RPBE ΔSCF on r2SCAN+rVV10 geometries predicts that a surface Ru atom (bonded to O and 9 Ru, and to 2 C of the adsorbate; 0.9 Å below the adsorbate-free surface's top heavy atom; one of 2 alike) beside the adsorbed product of the step Ru(EtCp)2 → Ru(EtCp)* + EtCp* on O-precovered Ru(0001) (0.25 ML, hcp sites, 2×2) (coverage 0.99 per nm²) (remark: its lab check passed, but had no case like this; the product may have lower forms) has a core-level Ru 3d5/2 binding energy (from the Fermi level, calibrated to one measured line) of 280.10 eV and a core-level Ru 3d5/2 binding-energy shift (relative to the substrate's own line) of 0.10 eV.
PBEsol ΔSCF on r2SCAN+rVV10 geometries gives a surface Ru atom (bonded to H, 6 Al and 4 Ru; level with the adsorbate-free surface's top heavy atom) beside intact adsorbed SiH3(NiPr2) on clean (110) surface of RuAl (coverage 1.00 per nm²) (remark: its lab check passed, but had no case like this; its calibration, in a metal, may not carry over; at best metastable, as a reacted form is lower) a core-level Ru 3d5/2 binding energy (from the Fermi level, calibrated to one measured line) of 278.65 eV.
PBEsol ΔSCF on r2SCAN+rVV10 geometries predicts that a Ru atom (in C8H10O2Ru; bonded to 6 C, and to N of the surface) of the adsorbed product of the step Ru(dmbd)(CO)3 → Ru(dmbd)(CO)2* + CO (dmbd = 2,3-dimethylbutadiene) on (0001) surface of β-Si3N4 with NH2 and NH coverages of 6.0 and 6.0 nm⁻² (coverage 0.67 per nm²) (remark: its lab check passed, but had no case like this; its calibration, in a metal, may not carry over; the product may have lower forms; less sure for a transition metal in a compound) has a core-level Ru 3d5/2 binding energy (from the vacuum level of the adsorbate-free surface, calibrated to one measured line) of 284.81 eV.